Compound, Functional, Remark, Result
In(101) grown on Sb2Te2Se(0001), r²SCAN+rVV10, this method failed a lab check: work of separation, W_sep 0.42 J m-2
BPO4(100) grown on InSb(100), r²SCAN+rVV10, -, W_sep 0.20 J m-2; minimum interfacial distance 2.68 Å; interface dipole barrier -0.52 eV
AlInP2(112) [zincblende (110)] grown on MgGeO3(010), r²SCAN+rVV10, -, W_sep 0.83 J m-2; minimum interfacial distance 1.83 Å; interface dipole barrier 0.25 eV
Pm-3m TiRe(100) on I-42d CdSiAs2(101), r²SCAN+rVV10, this method failed a lab check: work of separation, W_sep 3.09 J m-2
Bi2Te3(0001) grown on MgSe(100), r²SCAN+rVV10, -, W_sep 0.32 J m-2; minimum interfacial distance 3.28 Å; interface dipole barrier -0.05 eV
BeO2H2(001) grown on TeO2(101), r²SCAN+rVV10, -, W_sep 0.70 J m-2; minimum interfacial distance 1.65 Å; interface dipole barrier 0.33 eV
Bi2TeO6(010) grown on MoO3(100), r²SCAN+rVV10, -, W_sep 0.37 J m-2; minimum interfacial distance 2.73 Å; interface dipole barrier 0.85 eV
PbS(111) grown on hexagonal CdS(0001)A, r²SCAN+rVV10, -, W_sep 0.63 J m-2; minimum distance across the interface 2.57 Å; interface dipole potential step -0.46 eV
La2Zr2O7(110) grown on cubic ZnS(110), r²SCAN+rVV10, -, W_sep 0.77 J m-2; minimum interfacial distance 1.97 Å; interface dipole barrier -1.65 eV
Imm2 Cu2GeTe3(101) on Fm-3m Al(111), r²SCAN+rVV10, -, W_sep 1.22 J m-2; minimum interfacial distance 2.50 Å; CPD 0.56 eV
Hf2S(10-12) grown on MgWO4(11-1), r²SCAN+rVV10, this method failed a lab check: work of separation, W_sep 3.19 J m-2
HfB2(10-11) grown on GaSb(110), r²SCAN+rVV10, this method failed a lab check: work of separation, W_sep 1.59 J m-2
TiC(001) with a Na(110) overlayer, r²SCAN+rVV10, -, W_sep 1.00 J m-2; W_adh (upper limit 2 × metal surface energy) 0.53 J m-2; wetting angle θ 0 deg; interfacial separation 2.50 Å
VB2(10-11) grown on TiH2(101), r²SCAN+rVV10, -, W_sep 2.88 J m-2; minimum interfacial distance 1.83 Å; CPD 0.59 eV
Ni2Si(101) grown on hexagonal BN(0001), r²SCAN+rVV10, this method failed a lab check: work of separation, W_sep 0.51 J m-2
MgF2(110) with a TiAl(101) overlayer, r²SCAN+rVV10, this method failed a lab check: a work of adhesion's change between two substrates, W_sep 0.74 J m-2; W_adh (upper limit 2 × metal surface energy) 0.74 J m-2; wetting angle θ 130 deg
Pb(111) on PbF2(111) (fluorite structure), r²SCAN+rVV10, this method failed a lab check: a work of adhesion's change between two substrates, W_sep 0.37 J m-2; W_adh (upper limit 2 × metal surface energy) 0.37 J m-2; wetting angle θ 101 deg
HoHg(100) grown on Si2CN4(100), r²SCAN+rVV10, this method failed a lab check: work of separation, W_sep 2.73 J m-2
AlAs(100) grown on Cu2CdGeSe4(001), r²SCAN+rVV10, -, W_sep 1.40 J m-2; minimum interfacial distance 2.35 Å; interface dipole barrier 1.21 eV
CdCN2(01-12) grown on GeAsSe(001), r²SCAN+rVV10, -, W_sep 0.31 J m-2; minimum interfacial distance 3.09 Å; interface dipole barrier 0.08 eV
N-ended Ta2N(11−21) with a Tl(0001) overlayer, r²SCAN+rVV10, -, W_sep 0.98 J m-2; W_adh (upper limit 2 × metal surface energy) 0.94 J m-2; wetting angle θ 0 deg; interfacial separation 2.02 Å
I-42d CuGaS2(101) on P-4m2 AlInP2(100) [zincblende (110)], r²SCAN+rVV10, -, W_sep 1.13 J m-2; minimum interfacial distance 2.17 Å; interface dipole barrier -0.02 eV
AgAlTe2(101) grown on ThNiSn(110), r²SCAN+rVV10, -, W_sep 1.37 J m-2; minimum interfacial distance 2.52 Å; interface dipole barrier 0.92 eV
ZrSi(111) grown on Te(10-10), r²SCAN+rVV10, this method failed a lab check: work of separation, W_sep 1.27 J m-2